Simulation summary

r2SCAN meta-GGA gives K segregated at the Σ9 (221)[1-10] symmetric tilt grain boundary in fcc Au (most stable site, solute coverage of 1 atom per 0.77 nm²) a minimum K-Au distance from the solute of 3.11 Å, a Bader partial charge of the K impurity atom of 0.74 e and a volume of the Voronoi polyhedron around the K solute of 23.4 Å^3.